Calculated properties

compound; space group; case; theory; remark; log10 of the bromine solubility (atoms per host atom) at 100 °C; log10 of the bromine solubility (atoms per host atom) at 400 °C; log10 of the bromine solubility (atoms per host atom) at 800 °C
Co; Fm-3m; interstitial Br, ferromagnetic, under 1 bar of Br2, if no compound forms; PBEsol on rescaled RPBE geometries; "not checked against measurements; the small cell strains the interstitial, raising its energy"; -81.9; -47.1; -30.7